DFT results

optB88-vdW//r²SCAN+rVV10 gives the reaction Hf(NMe2)4 → C8H23HfN4* + H* (by C-H scission; Hf(NMe2)4 = tetrakis(dimethylamido)hafnium) at a full inhibitor layer of bis(dimethylamino)dimethylsilane (bound by SiMe2(NMe2)2 → SiC6H17N2* + ½ H2; 1.9 per nm²) on clean Ru(0001) (in-plane cell area 1.57 nm²) (remark: not checked against measurements; the inhibitors move aside, over an unknown barrier) a saddle-point energy relative to the isolated reactants of 0.54 eV, a ΔE‡ (from the adsorbed state) of 1.43 eV, a shift of the transition-state energy by the inhibitor, inhibited less uninhibited surface, each at its best site of 3.27 eV and a reaction energy from the separated reactants to the adsorbed products of -0.11 eV.

rev-vdW-DF2//r²SCAN+rVV10 gives the reaction O-H* + HfCl4 → O-HfCl3* + HCl at a full inhibitor layer of 3-hexyne (bound by hexyne + H* → C6H11*; 2.5 per nm²), less one molecule per cell, on amorphous HfO₂ surface with an OH density of 6.7 nm⁻² (in-plane cell area 1.19 nm²) (remark: not checked against measurements; one patch of a glass that a learned potential made) a saddle-point energy relative to the isolated reactants of -1.07 eV, a ΔE‡ (from the adsorbed state) of 0.36 eV, a shift of the transition-state energy by the inhibitor, inhibited less uninhibited surface, each at its best site of 0.24 eV, a reaction energy from the separated reactants to the adsorbed products of -1.57 eV and a ΔE_rxn (separated reactants → separated products) of -1.08 eV.

rev-vdW-DF2//r²SCAN+rVV10 gives the reaction O-H* + MoF6 → O-MoF5* + HF at a full inhibitor layer of bis(dimethylamino)dimethylsilane (bound by SiMe2(NMe2)2 + H* → SiC4H12N* + C2H7N; 2.1 per nm²) on amorphous SiO₂ surface with an OH density of 4.1 nm⁻² (in-plane cell area 1.45 nm²) (remark: not checked against measurements; one patch of a glass that a learned potential made; the slab has a lower form) a saddle-point energy relative to the isolated reactants of 0.84 eV, a ΔE‡ (from the adsorbed state) of 1.44 eV, a reaction energy from the separated reactants to the adsorbed products of 0.71 eV and a ΔE_rxn (separated reactants → separated products) of 0.32 eV.

ωB97M-V//r²SCAN+rVV10 gives the reaction [C4H10N]H* + HfCp(NMe2)3 → [C4H10N]Hf(C5H5)(NMe2)2* + HNMe2 (HfCp(NMe2)3 = (cyclopentadienyl)tris(dimethylamido)hafnium) at a full inhibitor layer of butylamine (bound by BuNH2 → C4H11N*; 1.7 per nm²), less one molecule per cell, on amorphous Si₃N₄, surface groups: 4.3 NH₂/nm² + 4.3 NH/nm² (in-plane cell area 1.16 nm²) (remark: not checked against measurements; its edge-sharing tetrahedra may be unusually reactive; one patch of a glass that a learned potential made; the slab has a lower form) a saddle-point energy relative to the isolated reactants of -0.55 eV, a ΔE‡ (from the adsorbed state) of 0.76 eV, a reaction energy from the separated reactants to the adsorbed products of -1.07 eV and a ΔE_rxn (separated reactants → separated products) of -1.04 eV.